{"compound": "tetragonal ZrSrO2S", "space_group": "No. 123", "method": "MACE-MPA-0 (machine-learned potential)", "E_form [eV per atom]": -2.73}